{"formula": "monoclinic Pd2TiTe6", "sg": "C2/m, no. 12", "xc": "r2SCAN+rVV10", "interband ε2 (0.5 eV)": 32, "interband ε2 (0.75 eV)": 25, "interband ε2 (1 eV)": 20, "interband ε2 (1.25 eV)": 23, "interband ε2 (1.5 eV)": 19, "interband ε2 (2 eV)": 20}
{"formula": "orthorhombic In2SnSiP4", "sg": "Fmm2, no. 42", "xc": "r2SCAN", "interband ε2 (3 eV)": 11, "interband ε2 (5 eV)": 14}
{"formula": "rhombohedral EuBN2", "sg": "R-3c, no. 167", "xc": "r2SCAN", "interband ε2 (3 eV)": 0.55, "interband ε2 (5 eV)": 4.4}
{"formula": "orthorhombic ZrTa14Nb", "sg": "Cmmm, no. 65", "xc": "r2SCAN", "interband ε2 (3 eV)": 15, "interband ε2 (5 eV)": 15}
{"formula": "hexagonal Cu2HfGa", "sg": "P63/mmc, no. 194", "xc": "r2SCAN", "interband ε2 (3 eV)": 16, "interband ε2 (5 eV)": 10}
{"formula": "tetragonal La2Au3Zn4Al", "sg": "P-4m2, no. 115", "xc": "r2SCAN", "interband ε2 (0.5 eV)": 86, "interband ε2 (0.75 eV)": 52, "interband ε2 (1 eV)": 31, "interband ε2 (1.25 eV)": 21, "interband ε2 (1.5 eV)": 19, "interband ε2 (2 eV)": 12}
{"formula": "orthorhombic Zr2Pd3Pt3", "sg": "Pmmm, no. 47", "xc": "r2SCAN", "interband ε2 (0.5 eV)": 7.3, "interband ε2 (0.75 eV)": 6.5, "interband ε2 (1 eV)": 10, "interband ε2 (1.25 eV)": 15, "interband ε2 (1.5 eV)": 21, "interband ε2 (2 eV)": 45}
{"formula": "PrPdSb", "sg": "P63/mmc", "xc": "r2SCAN", "interband ε2 (3 eV)": 13, "interband ε2 (5 eV)": 8.7}
{"formula": "tetragonal BaRu2Sn2B", "sg": "P4/mmm, no. 123", "xc": "r2SCAN", "interband ε2 (3 eV)": 14, "interband ε2 (5 eV)": 6.9}
{"formula": "IrAuSn2", "sg": "P-3m1", "xc": "r2SCAN", "interband ε2 (3 eV)": 11, "interband ε2 (5 eV)": 9.0}
{"formula": "monoclinic AgTeSe3", "sg": "C2/m, no. 12", "xc": "r2SCAN+rVV10", "interband ε2 (3 eV)": 22, "interband ε2 (5 eV)": 3.9}
{"formula": "monoclinic Ba3Cu2Sb4", "sg": "C2/m, no. 12", "xc": "r2SCAN+rVV10", "interband ε2 (3 eV)": 10, "interband ε2 (5 eV)": 7.4}